Simulation summary

NiRu [P4/mmm, No. 123]
functional: DFT-PBE
density of states within about 0.2 eV of the Fermi level: 1.415 states/eV per atom
mean Fermi velocity: 3.603 10⁵ m/s

TiCrAlC [P3̄m1, No. 164], under biaxial strain of -1% in the (0001) plane
functional: WC
density of states within about 0.2 eV of the Fermi level: 0.482 states/eV per atom
energy relative to the unstrained cell: 2.620 meV/atom
mean in-plane stress, positive in tension: -3.463 GPa

ReMoO₆ [P4/mmm, No. 123]
functional: DFT (LDA)
density of states within about 0.2 eV of the Fermi level: 0.152 states/eV per atom
shear modulus (Hill average): 129.5 GPa
Young's modulus (Hill average): 332.7 GPa
elastic constant C11: 677.5 GPa
elastic constant C12: 51.92 GPa
elastic constant C13: 49.95 GPa

AlCNi₃ [Pm3̄m, No. 221], ε = +4.5% along [110], all other strain components zero
functional: rev-vdW-DF2
density of states within about 0.2 eV of the Fermi level: 0.440 states/eV per atom

Pt₆GeSi₂ [P6̄, No. 174], under biaxial strain of +1.5% in the (0001) plane
functional: rSCAN
density of states within about 0.2 eV of the Fermi level: 0.185 states/eV per atom

A7 antimony, at 1.5 GPa
functional: DFT-PBEsol
remark: doubtful: the k-mesh, or the interpolation on it, may be too coarse
density of states within about 0.2 eV of the Fermi level: 0.091 states/eV per atom

TaReS2Se2 [P-6m2]
functional: DFT (LDA)
density of states within about 0.2 eV of the Fermi level: 0.781 states/eV per atom
spin polarisation near the Fermi level: 7.10 %

Ru₂BSb [P2₁, No. 4]
functional: DFT-r2SCAN
density of states within about 0.2 eV of the Fermi level: 0.621 states/eV per atom

W₄MoN₅ [Cm, No. 8], at 12 GPa
functional: LDA (VWN)
density of states within about 0.2 eV of the Fermi level: 0.512 states/eV per atom

LiIn7 [P-6m2]
functional: DFT-PBE
density of states within about 0.2 eV of the Fermi level: 0.417 states/eV per atom

body-centered cubic rubidium
functional: r²SCAN+D3(BJ)
density of states within about 0.2 eV of the Fermi level: 0.822 states/eV per atom
mean Fermi velocity: 8.149 10⁵ m/s

ZrTiSi₄ [F222, No. 22], under +2.25% shear between [010] and [100]
functional: AM05
density of states within about 0.2 eV of the Fermi level: 0.354 states/eV per atom
energy relative to the unstrained cell: 2.618 meV/atom
shear stress: 2.443 GPa